- Zr$_{6}$Al$_{2}$P (No. 189): PET-MAD-S 1.6 (machine-learned potential) formation energy per atom -0.7 eV atom⁻¹